r2SCAN run on Mg3Pt4Ga4 in Immm finished: ratio of absorption cross-section to particle volume for a small sphere suspended in water at wavelengths of 400 to 700 nm = 22 μm²/μm³, ratio of absorption cross-section to particle volume for a small sphere suspended in water at wavelengths of 700 to 1350 nm = 3.7 μm²/μm³
r2SCAN run on Ni2Sc2Si in Immm finished: ratio of absorption cross-section to particle volume for a small sphere suspended in water at wavelengths of 400 to 700 nm = 18 μm²/μm³, ratio of absorption cross-section to particle volume for a small sphere suspended in water at wavelengths of 700 to 1350 nm = 5.9 μm²/μm³
r2SCAN run on RhRuO4 in Cmmm finished: ratio of absorption cross-section to particle volume for a small sphere suspended in water at wavelengths of 400 to 700 nm = 16 μm²/μm³, ratio of absorption cross-section to particle volume for a small sphere suspended in water at wavelengths of 700 to 1350 nm = 8.4 μm²/μm³
r2SCAN run on PdScZn11 in C2/m finished: ratio of absorption cross-section to particle volume for a small sphere suspended in water at wavelengths of 400 to 700 nm = 13 μm²/μm³, ratio of absorption cross-section to particle volume for a small sphere suspended in water at wavelengths of 700 to 1350 nm = 4.0 μm²/μm³
r2SCAN run on Al3Ca2Rh2 in C2/m finished: ratio of absorption cross-section to particle volume for a small sphere suspended in water at wavelengths of 400 to 700 nm = 23 μm²/μm³, ratio of absorption cross-section to particle volume for a small sphere suspended in water at wavelengths of 700 to 1350 nm = 6.6 μm²/μm³
r2SCAN run on AgRh2Y4 in R-3m finished: ratio of absorption cross-section to particle volume for a small sphere suspended in water at wavelengths of 400 to 700 nm = 22 μm²/μm³, ratio of absorption cross-section to particle volume for a small sphere suspended in water at wavelengths of 700 to 1350 nm = 7.0 μm²/μm³
r2SCAN run on La2Pd2Cu3 in C2/m finished: ratio of absorption cross-section to particle volume for a small sphere suspended in water at wavelengths of 400 to 700 nm = 19 μm²/μm³, ratio of absorption cross-section to particle volume for a small sphere suspended in water at wavelengths of 700 to 1350 nm = 5.1 μm²/μm³
r2SCAN run on Ga3PtSn2Y3 in P-62m finished: ratio of absorption cross-section to particle volume for a small sphere suspended in water at wavelengths of 400 to 700 nm = 12 μm²/μm³, ratio of absorption cross-section to particle volume for a small sphere suspended in water at wavelengths of 700 to 1350 nm = 4.4 μm²/μm³
r2SCAN run on Zr4N5 in C2/m finished: ratio of absorption cross-section to particle volume for a small sphere suspended in water at wavelengths of 400 to 700 nm = 7.8 μm²/μm³, ratio of absorption cross-section to particle volume for a small sphere suspended in water at wavelengths of 700 to 1350 nm = 11 μm²/μm³
r2SCAN run on FeGeMg in P4/nmm finished: ratio of absorption cross-section to particle volume for a small sphere suspended in water at wavelengths of 400 to 700 nm = 17 μm²/μm³, ratio of absorption cross-section to particle volume for a small sphere suspended in water at wavelengths of 700 to 1350 nm = 6.8 μm²/μm³
r2SCAN run on Ga4Pt3 in C2/m finished: ratio of absorption cross-section to particle volume for a small sphere suspended in water at wavelengths of 400 to 700 nm = 15 μm²/μm³, ratio of absorption cross-section to particle volume for a small sphere suspended in water at wavelengths of 700 to 1350 nm = 6.3 μm²/μm³
r2SCAN+rVV10 run on Ag2PSe5 in P1 finished: ratio of absorption cross-section to particle volume for a small sphere suspended in water at wavelengths of 400 to 700 nm = 9.1 μm²/μm³, ratio of absorption cross-section to particle volume for a small sphere suspended in water at wavelengths of 700 to 1350 nm = 6.9 μm²/μm³
r2SCAN run on CuNb2Rh in P4/mmm finished: ratio of absorption cross-section to particle volume for a small sphere suspended in water at wavelengths of 400 to 700 nm = 14 μm²/μm³, ratio of absorption cross-section to particle volume for a small sphere suspended in water at wavelengths of 700 to 1350 nm = 3.2 μm²/μm³
r2SCAN run on Ti6GeTe2 in P-62m finished: ratio of absorption cross-section to particle volume for a small sphere suspended in water at wavelengths of 400 to 700 nm = 18 μm²/μm³, ratio of absorption cross-section to particle volume for a small sphere suspended in water at wavelengths of 700 to 1350 nm = 4.0 μm²/μm³
r2SCAN run on Ba4MnO12Pa3 in Im-3m finished: ratio of absorption cross-section to particle volume for a small sphere suspended in water at wavelengths of 400 to 700 nm = 0.88 μm²/μm³, ratio of absorption cross-section to particle volume for a small sphere suspended in water at wavelengths of 700 to 1350 nm = 0.25 μm²/μm³
r2SCAN run on Al2Au3La in Cmmm finished: ratio of absorption cross-section to particle volume for a small sphere suspended in water at wavelengths of 400 to 700 nm = 21 μm²/μm³, ratio of absorption cross-section to particle volume for a small sphere suspended in water at wavelengths of 700 to 1350 nm = 6.3 μm²/μm³